Task: estimate the PET-OMat-S+D3(BJ) (machine-learned potential) result for HfSnS4 (hafnium tin sulfide) in P-3m1 (-0.5% [11-20] uniaxial strain).
Answer: strain energy Es 0.213 meV atom⁻¹ and uniaxial tensile stress (negative in compression) -0.636 GPa

Q: What does PBE+D4 give for anti-Ruddlesden-Popper Ca4Sb2O in I4/mmm (remark: without LO-TO splitting)?
A: The highest-frequency Γ mode without LO–TO splitting is 338 1/cm.

Q: What does PBE give for InGaAsSb in P3m1 (-1.2% biaxial strain in the (0001) plane)?
A: The V/N is 29.5 Å^3/atom.

Task: estimate the r²SCAN result for HfZrTiN3 (hafnium zirconium titanium nitride) in C2/m ((001) in-plane biaxial strain of +1%).
Answer: longest Zr–X distance (X = first-shell neighbor) 2.296 Å and lattice strain perpendicular to the (001) planes -0.758 %

Task: estimate the PBE result for Sr2NbSnO6 in P4/mmm.
Answer: DOS within ~0.2 eV of EF 0.397 states/eV per atom

Q: What does rigid-ion Morse (force field) give for Sr3ZrTi2O9 (strontium zirconium titanium oxide) in P-3m1 (remark: without LO-TO splitting)?
A: The highest-frequency Γ mode without LO–TO splitting is 899 1/cm.

Q: What does HSE06 give for BaMnSb2 (barium manganese antimonide) in I4/mmm (under 4 GPa)?
A: The net magnetic moment μ is 0.00 μ_B/atom.

Q: What does revPBE give for ZrIrSi2 in Pmn21 (remark: doubtful: it includes the strain energy of another functional's geometry)?
A: The heat of formation is -0.70 eV atom⁻¹.